- ScB4 (P4/mbm), (100) surface, 3.5 Å film: DFT-r2SCAN calculated band gap 0.0 eV
- Pd₅Pt₄Zn₄, (110) film, approximately 14 Å thick, indexed in the unit cell of the ordered structure: DFT-PBEsol calculated band gap 0.0 eV
- Cl₂F₂Fr₂Hg (#139): DFT-HSE06 calculated band gap 3.7 eV
- (001)-oriented TaV₅W₆ surface (#71), d_slab = 19.6 Å: r2SCAN+SOC calculated band gap 0.0 eV
- Cd2MgS3 (Cc): GW (G₀W₀@r2SCAN) calculated band gap 3.1 eV
- Al₃CoNb₂, (10-10) film, thickness t ≈ 13 Å (ordered-cell indices), Ru substitution at the outermost Al sites: HISS calculated band gap 0.0 eV
- Cd₂HgO₃ (#166): HISS+SOC calculated band gap 2.2 eV
- Sr3PbSb2O (I4mm): DFT-HSE06 calculated band gap 1.2 eV
- (100)-oriented GeTa₂ surface (#62), d_slab = 13.6 Å: HSEsol calculated band gap 0.0 eV; vs experiment: bulk GeTa2 (phase not stated): band gap 0 eV (a metal, no gap)
- RhCo2 (P4/nmm): DFT-HSE06 calculated band gap 0.0 eV
- (010)-oriented BaPb₄Se₅ surface (#71), d_slab = 6.2 Å: DFT-HSE06 calculated band gap 1.8 eV
- (110)-oriented CuInSn₂ surface (#123), d_slab = 6.8 Å: HSEsol calculated band gap 0.0 eV
- rutile CrO2 (P42/mnm): vdW-DF-cx calculated band gap 0.0 eV
- Mg₄Pt₄Rh₄ScTi₃ (#111): DFT-HSE06 calculated band gap 0.0 eV
- (110)-oriented CMgN₂ surface (#122), d_slab = 6.3 Å: HISS calculated band gap 6.2 eV
- (111)-oriented L12 Tl₃Yb surface, d_slab = 5.4 Å: DFT-HSE06 (remark: 4f levels left out) calculated band gap 0.0 eV